r²SCAN predicts that TaNb8 (space group I4/mmm, #139) has a near-Fermi-level density of states (DOS, window half-width ≈ 0.2 eV) of 1.414 states/eV per atom. LDA predicts that the (100) surface plane of BaNiRuGe2 (space group I-4m2, #119) (6.1-Å-thick slab) has a near-Fermi-level density of states (DOS, window half-width ≈ 0.2 eV) of 0.561 states/eV per atom. PBEsol gives the (110) surface plane of Rh2ZnB (space group Cmcm, #63) (11.2-Å-thick slab) a near-Fermi-level density of states (DOS, window half-width ≈ 0.2 eV) of 0.422 states/eV per atom. rVV10 gives a sheet of HfTiTe4 (space group P2/m, #10) (1 ML) (remark: doubtful) a near-Fermi-level density of states (DOS, window half-width ≈ 0.2 eV) of 0.347 states/eV per atom. r²SCAN gives the (001) surface plane of Pd8AuSn2 (space group C2/m, #12) (12.1-Å-thick slab) a near-Fermi-level density of states (DOS, window half-width ≈ 0.2 eV) of 0.546 states/eV per atom. HSE06 gives the (100) surface plane of Ca6GaAl (space group I4/mmm, #139) (13.1-Å-thick slab) (remark: doubtful) a near-Fermi-level density of states (DOS, window half-width ≈ 0.2 eV) of 0.619 states/eV per atom. r²SCAN+D3(BJ) predicts that the (001) surface of V5Se2S2 (space group C2/m) (19.3 Å film) has a near-Fermi-level density of states (DOS, window half-width ≈ 0.2 eV) of 0.779 states/eV per atom. r²SCAN predicts that the (111) surface plane of Mg2Sc6O (space group Fm-3m, #225) (20.8-Å-thick slab) has a near-Fermi-level density of states (DOS, window half-width ≈ 0.2 eV) of 0.950 states/eV per atom. PBEsol gives the (001) surface plane of MgIn2 (space group C2/c, #15) (20.6-Å-thick slab) a near-Fermi-level density of states (DOS, window half-width ≈ 0.2 eV) of 0.388 states/eV per atom. r²SCAN+rVV10+SOC gives the (11-20) surface of NiTe (space group R3m) (5.2 Å film) a near-Fermi-level density of states (DOS, window half-width ≈ 0.2 eV) of 0.684 states/eV per atom. mBEEF gives the (001) surface of Ir2Ni (space group I4/mmm) (10.8 Å film) a near-Fermi-level density of states (DOS, window half-width ≈ 0.2 eV) of 1.415 states/eV per atom. PBEsol predicts that the (100) surface plane of D023 zirconium trialuminide (4.0-Å-thick slab) has a near-Fermi-level density of states (DOS, window half-width ≈ 0.2 eV) of 0.654 states/eV per atom. r²SCAN gives the (101) surface plane of Nb5Te4 (space group I4/m, #87) (13.7-Å-thick slab) a near-Fermi-level density of states (DOS, window half-width ≈ 0.2 eV) of 0.539 states/eV per atom. HSE06 predicts that Ba2Cu2BiS5 (space group C2/m, #12) has a near-Fermi-level density of states (DOS, window half-width ≈ 0.2 eV) of 0.228 states/eV per atom. HSE12s gives the (100) surface plane of Sc3Pd7 (space group C2/m, #12) (21.1-Å-thick slab) a near-Fermi-level density of states (DOS, window half-width ≈ 0.2 eV) of 0.283 states/eV per atom. HSE06 predicts that BaZn3Ga (space group I4mm, #107) has a near-Fermi-level density of states (DOS, window half-width ≈ 0.2 eV) of 0.457 states/eV per atom.